Simulation summary

LaNiO3 (R-3c), +3% biaxial strain in the (0001) plane
functional: BLYP
density of states within about 0.2 eV of the Fermi level: 0.403 states/eV per atom

GeSiC2 (R3m, No. 160), under 1.5 GPa pressure
functional: TASK
density of states within about 0.2 eV of the Fermi level: 0.152 states/eV per atom